Simulation summary

We ran vdW-DF-cx on MnCl₂ (C2/m) (ε_[100] = -1%, uniaxial) and found that its net moment is 0.00 μB per atom. When FePt2Cu (Pmmm) (+2% uniaxial strain along [010], other dimensions held) is calculated with PBE, the net moment is 0.00 μB per atom. We ran PBEsol on CoNi₃ (Cmmm) ((001) biaxial strain, ε = +2%) and found that its net moment is 0.92 μB per atom. When unstrained Co0.25Ni0.75 (alloy, Fm-3m) is measured, the saturation moment per atom is 0.89 μB. When Ta₇Fe₆ (R3̄m) (+1.6% (0001) biaxial strain, out-of-plane dimension fixed) is calculated with PBEsol, the net moment is 0.50 μB per atom. When SrRuO₃ (Pm3̄m) (in the SrHfO₃ lattice) is calculated with SCAN, the net moment is 0.45 μB per atom. As measured, unstrained SrRuO3 (orthorhombic) has a saturation moment per atom of 0.28 μB (low temperature). We ran PBEsol on VS₂ (Pa3̄) ((001) biaxial strain, ε = -2%) and found that its net moment is 0.47 μB per atom. We ran PBEsol on CrAsBr (P6̄m2) (in the MoAsBr lattice) and found that its net moment is 0.76 μB per atom. When TiV₂RuO₆ (R3) is calculated with HSE06, the net moment is 0.40 μB per atom.